Simulation summary

Within r²SCAN ΔSCF on r²SCAN+rVV10 geometries, a Cl atom (bonded to 3 Rh of the surface) of reacted BCl3 (split into BCl2 (on Rh) and Cl (on Rh)) on pristine Rh(111) (adsorbed at an areal density of 1.01/nm²) (remark: not checked against measurements; other products may be lower) is found to have a core-level Cl 2p3/2 binding-energy shift (relative to Cl bonded to B in gaseous BCl3, after adding the adsorbate-free surface's work function) of -3.11 eV, an initial-state part of the Cl 2p3/2 shift (relative to Cl bonded to B in gaseous BCl3, after adding the adsorbate-free surface's work function) of 0.63 eV and a final-state (screening) part of the Cl 2p3/2 shift (relative to Cl bonded to B in gaseous BCl3, after adding the adsorbate-free surface's work function) of -3.74 eV.
Within PBE0-D3(BJ)/SMD//B3LYP-D4, the aqueous oxidation of the Si-H bond of Si(SiH3)(PH2)(OH)-H (a cluster model of silicon with phosphorus) by H2O2 (3 further explicit waters, etchant at 1 mol/L, multistep oxidation) (remark: this method missed its lab check) is found to have a Gibbs energy of the reactant complex relative to the separated reactants (25 °C) of 15.3 kJ/mol, a Gibbs energy of the intermediate relative to the separated reactants (adduct, 25 °C) of 72.1 kJ/mol, a Gibbs energy of the second transition state relative to the separated reactants (H-O forms, Si-H breaks, O-O breaks and H transfer, 25 °C) of 99.2 kJ/mol and a Gibbs energy of the product complex relative to the separated reactants (25 °C) of -423.7 kJ/mol.